LaZrNi₂P₂ (space group No. 164); r2SCAN meta-GGA; resistivity times mean free path along worst axis: 23.4 ×10⁻¹⁶ Ω m²
Ca3PdCu8 (space group R3m); r2SCAN meta-GGA; resistivity times mean free path along worst axis: 21.1 ×10⁻¹⁶ Ω m²